Computed values

[r2SCAN meta-GGA] β-MoB2 (R-3m): (1/ρ)(dρ/dT) at 300 K = 0.46 % per K, electrical resistivity at 77 K = 0.67 micro-ohm cm, 300 K resistivity of a 8 nm line along the most conductive of the three axes = 12 micro-ohm cm, current-weighted electron mean free path at 300 K = 9.6 nm, Drude relaxation time at 300 K = 13 fs, κe (Wiedemann–Franz, 300 K) = 74 W/mK
[r²SCAN+SOC] ZrMo2O8 (P-3m1), electrons: peak relaxation-time-normalized power factor at 300 K = 14 ×10¹⁰ W/(m K² s), peak relaxation-time-normalized power factor at 600 K = 34 ×10¹⁰ W/(m K² s), peak relaxation-time-normalized power factor at 900 K = 50 ×10¹⁰ W/(m K² s)
[r2SCAN meta-GGA] Ba3In2MoO9 (P-3m1, no. 164) (remark: without LO-TO splitting): ω_max(Γ) = 789 cm-1
[r²SCAN+U] Mg7NiSi4O16 (P-1, no. 2), at 300 K: median group speed of heat-carrying modes in the direction of best heat conduction = 3.5 km s⁻¹, median lifetime of phonons carrying heat along the best-conducting direction = 6.7 ps
[r²SCAN+U+rVV10] cesium chromium trichloride (C2/c, no. 15): vib. free energy (50 K) = 25 meV per atom, vib. free energy (100 K) = 19 meV per atom, vib. free energy (200 K) = -6 meV per atom, vib. free energy (298 K) = -42 meV per atom, vib. free energy (600 K) = -195 meV per atom, vib. free energy (1000 K) = -458 meV per atom
[r²SCAN+SOC] tetragonal ruthenium sesquisilicide, electron carriers (remark: The undoped crystal's own electrons and holes change the coefficient by 10 μV/K or more up to 10¹⁸ per cm³ at 600 K and up to 10¹⁹ at 900 K, and the second set's often at heavier doping and lower temperature too. Those values, of which some even have their sign reversed, hang on the gap, and on giving electrons and holes the same relaxation time. HSE06 gives these bands a gap of 0.87 eV): maximum PF/τ at 300 K with a Seebeck coefficient of at least 100 μV/K in magnitude = 8.3 ×10¹⁰ W/(m K² s)
[r2SCAN meta-GGA] SrB2C2 (I4/mcm, no. 140): u_rms,∥c(Sr, 298 K) = 0.073 Å, Sr RMS displacement ⊥ c at 298 K = 0.071 Å, u_rms,∥c(B, 298 K) = 0.077 Å, B RMS displacement ⊥ c at 298 K = 0.058 Å, u_rms,∥c(C, 298 K) = 0.093 Å, C RMS displacement ⊥ c at 298 K = 0.056 Å
[r²SCAN+SOC] SrInAs (Pnma, no. 62), holes (remark: The undoped crystal's own electrons and holes change the coefficient by 10 μV/K or more up to 10²⁰ per cm³ at 300 K, up to 10²⁰ at 600 K and up to 10²⁰ at 900 K, and the second set's often at heavier doping and lower temperature too. Those values, of which some even have their sign reversed, hang on the overlap, and on giving electrons and holes the same relaxation time. r2SCAN can close a real gap. HSE06 gives these bands no gap): peak relaxation-time-normalized power factor at 300 K = 3.8 ×10¹⁰ W/(m K² s), peak relaxation-time-normalized power factor at 600 K = 8.1 ×10¹⁰ W/(m K² s), peak relaxation-time-normalized power factor at 900 K = 10 ×10¹⁰ W/(m K² s)